First-principles data

Within HSE06, Hf4NiPtSi6 (Fmm2) (remark: doubtful: it includes the strain energy of another functional's geometry) is found to have an alloy formation enthalpy from the Fmmm parent compounds Hf<sub>2</sub>NiSi<sub>3</sub> and Hf<sub>2</sub>PtSi<sub>3</sub> of 3.537 meV atom⁻¹.